* LaYAl2O6 (space group R32): DFT-r2SCAN atomic volume 10.6 Å^3/atom
* ZrCuSn (space group Pnma, No. 62): DFT-r2SCAN atomic volume 18.6 Å^3/atom